MACE-MPA-0 (machine-learned potential) predicts that W2CoPt (space group Pmmm) has a GH of 140.4 GPa, a Hill-averaged Young's modulus of 364.7 GPa, a Poisson's ratio (Hill) of 0.299, a longitudinal sound speed in the polycrystalline material of 5.219 km/s, a vt (polycrystal) of 2.796 km/s and a Debye characteristic temperature from elastic data of 382.4 K.
rVV10 predicts that InSnCrCl6 (space group P3) has a heat of formation of -1.2 eV/atom.
DFT-r2SCAN gives ZrSi6C3Ge4 (space group Imm2, no. 44) a ρ_calc of 4.179 g/cm^3, a mean nearest-neighbor separation of 2.129 Å, a unit-cell parameter a of 3.395 Å, a lattice parameter b of 3.614 Å, a cell length c of 37.98 Å and a mean Zr-site bond distance (CN = 2) of 2.152 Å.
DFT-PBEsol gives TaRh (space group Pmma) a B0 of 261 GPa.
DFT-PBEsol predicts that Al5SiTe4 (space group I4/m, no. 87) has a lowest Γ-point phonon frequency excluding acoustic modes (imaginary reported as negative) of 66.81 cm^-1.
DFT-PBEsol predicts that Mg2SnSe4 (magnesium tin selenide) (space group I-42m, no. 121) has a heat of formation of -0.8 eV/atom.
GW (G0W0@r2SCAN) gives Cd5HgS3TeSe2 (space group Cm, no. 8) (-2.4% biaxial strain in the (001) plane, other dimensions held) a calculated smallest valence-to-conduction band gap at the same k-point of 1.179 eV.
DFT-PBEsol gives K2NaP (potassium sodium phosphide) (space group P63/mmc, no. 194) an elastic stiffness c13 of 9.51 GPa, an elastic stiffness c33 of 31.82 GPa, an elastic stiffness c44 of 10.71 GPa, a Poisson's ratio (Hill) of 0.240, a longitudinal sound speed in the polycrystalline material of 4.350 km/s and a vt (polycrystal) of 2.543 km/s.
DFT-r2SCAN predicts that Mn4NiIn5 intermetallic (space group P4/mmm, no. 123) has a heat of formation of 0.0 eV/atom.
EAM (force field) gives Co2PdNi6 (space group C2/m) a lowest Γ-point phonon frequency excluding acoustic modes (imaginary reported as negative) of 103.5 cm^-1.
DFT-r2SCAN predicts that Ba2Pt3CuSn4 intermetallic (space group P-4m2, no. 115) (at 1 GPa) has a DOS within ~0.2 eV of EF of 0.471 states/eV per atom.
PET-OMat-S (machine-learned potential) predicts that BaRh3Zn2 intermetallic (space group P6/mmm, no. 191) (-1.2% biaxial strain in the (0001) plane) has a mean atomic volume of 18 Å³/atom.
OFR2 predicts that Co3Ga (space group Fm-3m) has a heat of formation of -0.1 eV/atom.
DFT-r2SCAN predicts that SnSi3O8 (space group C2, no. 5) has a heat of formation of -2.6 eV/atom.
DFT-r2SCAN predicts that La2IrO5 (lanthanum iridium oxide) (space group I4/m, no. 87) (at 5 GPa) has a (V − V0)/V0 of -3.331 %.
DFT-HSE06 gives Ba2SnAsBi (space group Cmc21, no. 36) a calculated Eg of 0.3 eV.
DFT-r2SCAN gives MoTa2W5 intermetallic (space group Pm, no. 6) a heat of formation of -0.1 eV/atom.
DFT-r2SCAN gives MgRh2S4 (magnesium rhodium sulfide) (space group Fd-3m, no. 227) an average electron effective mass of 0.42 m_e.
SevenNet-l3i5 (machine-learned potential) gives Y2Pt2Ga3 (space group C2/m) a B0 of 104 GPa.
r2SCAN+D3(BJ) predicts that Ti3S2Te4 (space group P3m1, no. 156) has a mean atomic volume of 25 Å³/atom.
MACE-MPA-0 (machine-learned potential) gives Mg4S2SeTe (space group P3m1, no. 156) (-1% biaxial strain in the (0001) plane) a mean atomic volume of 27 Å³/atom.
DFT-HSE06 gives TaAu2 (space group Immm) a heat of formation of 0.0 eV/atom.
DFT-PBEsol predicts that In2Ga2AlSb5 (indium gallium aluminum antimonide) (space group C222, no. 21) (remark: doubtful: it relaxed to a cell whose proportions differ from the given one's by over 8%) has a heat of formation of -0.1 eV/atom.
HSEsol predicts that PuRh2 intermetallic (space group Fd-3m, no. 227) has a net spin moment of 1.6 μ_B/atom.